We ran r2SCAN on As substituting for Fe (next to 8 Fe) in Fe3Al (Fm-3m) (1 in 24) (remark: doubtful) and found that its energy of substitution is 0.73 eV. We ran r2SCAN-L on Pb(Sr) in alpha-SrCN2 (1/8 substitution) (remark: doubtful: it includes the strain energy of another functional's geometry) and found that its energy of substitution is 3.92 eV. When P(S) (site 1 of 7) in trigonal ordered Hf0.75Zr0.25S1.75Se0.25 (P3m1) (1/28 substitution) is calculated with vdW-DF (remark: doubtful: it includes the strain energy of another functional's geometry), the energy of substitution is 2.84 eV. We ran HSE06 on Ba(Nb) in monoclinic NbYO4 (1/4 substitution) (remark: doubtful: it includes the strain energy of another functional's geometry) and found that its energy of substitution is 9.07 eV. We ran r2SCAN on Hg(Ga) in hexagonal Ga3Cu2La (P6/mmm) (1/18 substitution) and found that its energy of substitution is 0.62 eV. When Bi(Sn) (site 2 of 3) in monoclinic ordered Sn0.5Ge0.5Te (C2) (1/9 substitution) is calculated with MACE-MPA-0 (machine-learned potential), the energy of substitution is 0.27 eV. We ran SevenNet-0 (machine-learned potential) on Cd(In) in tetragonal InAu6 (P4/mmm) (1/4 substitution) and found that its energy of substitution is -0.02 eV. We ran r2SCAN+SOC on Pt(Si) in tetragonal Ta2Si (I4/mcm) (1/8 substitution) and found that its energy of substitution is 0.42 eV.